DFT results

When Pt5Pd3 (R-3m) is calculated with LDA, the calculated bandgap is 0.0 eV.